Computed values

Q: What does r²SCAN give for an In atom (bonded to 5 O; 2.63 Å from the defect) at an O vacancy (charge +2; the missing O was bonded to 2 In and 1 Zn; nearest metals In at 2.6 Å, In at 2.6 Å, Zn at 2.9 Å, Ga at 3.1 Å and In at 3.5 Å) in amorphous In-Ga-Zn oxide (In:Ga:Zn = 3:1:1) (remark: not checked against measurements; a learned potential made the glass; includes a lasting rearrangement of the glass; without the cell's charged background, about 0.2 eV higher per unit of positive charge; with the core hole its sign may differ)?
A: The initial-state In 1s binding-energy shift (relative to its element's mean in the defect-free film) is -0.12 eV and the initial-state In 1s binding-energy shift (relative to the same atom without the defect) is 0.26 eV.

Task: estimate the PBE0-D3(BJ)//ωB97X-D3(BJ) result for the gas-phase dissociation SiMe2(NCO) → SiMe(NCO) + CH3 (remark: not checked against measurements).
Answer: bond dissociation energy at 0 K 2.56 eV

Task: estimate the r²SCAN result for Mg on In's site near the interface of amorphous HfO2 on amorphous In3GaZn2O8 (3.2 Å into the amorphous In3GaZn2O8 from interface 1) (remark: one site in one model; one charge is only metastable; the glass itself may hold the carrier; the same calculation in HSE06 missed its lab check).
Answer: transition level above valence band of amorphous In3GaZn2O8 (0/-1) -0.07 eV

Q: What does r2SCAN+rVV10 give for a Ru atom (bonded to 10 C) of gaseous bis(cyclopentadienyl)ruthenium (RuCp2) (isolated molecule)?
A: The bond length Ru-C is 2.18 Å.